First-principles data

[hybrid DFT (HSE06)] DB_Si (Ge2O back-bond configuration) near the Si0.75Ge0.25(001)/SiO2/HfO2 interface (Si0.75Ge0.25 at the in-plane lattice constant of Si), 0.4 Å into the Si0.75Ge0.25 from interface 4, the lower (001) face of Si0.75Ge0.25 against SiO2, total charge 0, reaction: Si• + HCl → Si-Cl + H (remark: one path at one site in one model; not checked against measurements): reaction energy for infinitely separated reactants and products = 0.20 eV
[RPBE] germanium dangling bond with two Si back-bonds and one Ge back-bond near the SiO2/Si0.75Ge0.25(001) interface, Si0.75Ge0.25 relaxed, 1.4 Å into the Si0.75Ge0.25 from interface 1, total charge 0, reaction: Ge• + HF → Ge-F + H (remark: one path at one site in one model; not checked against measurements): reaction energy for infinitely separated reactants and products = 1.79 eV
[hybrid DFT (HSE06)] •N≡Ga3 center near the Si3N4 interface with polar GaN surfaces, 0.8 Å into the GaN from interface 2, the N face, (000-1), of GaN against Si3N4, total charge 0, reaction: N• + H2 → N-H + H (remark: one path at one site in one model; not checked against measurements): reaction energy for infinitely separated reactants and products = -0.36 eV
[DFT (r2SCAN)] a Ga dangling bond (backed by two As and one O) near the interface of Al2O3 on Ga-terminated GaAs(001), 0.5 Å into the GaAs from interface 2, the lower cation-terminated (001) face of GaAs against Al2O3, total charge 0, reaction: Ga• + HCl → Ga-Cl + H (remark: one path at one site in one model; an end point may not be fully relaxed; may include a change elsewhere in the stack; not checked against measurements): reaction energy for infinitely separated reactants and products = 0.77 eV